Calculated properties

| Compound | Symmetry | Case | Functional | Remark | Result |
|---|---|---|---|---|---|
| ZrN | Fm-3m | randomly placed Zr vacancies, 2.9 per 100 lattice sites, or 6% of the Zr sites | PBEsol | - | smallest nearest-neighbour separation between zirconium atoms 3.05 Å; minimum Zr–N nearest-neighbor distance 2.13 Å; smallest nearest-neighbour separation between nitrogen atoms 3.01 Å |
| amorphous ZrSi2 | - | melt-quenched | PBEsol | a learned potential made the glass | minimum Zr–Zr pair distance r_min 2.94 Å; shortest Zr–Si nearest-neighbor distance 2.55 Å; minimum Si–Si pair distance r_min 2.29 Å |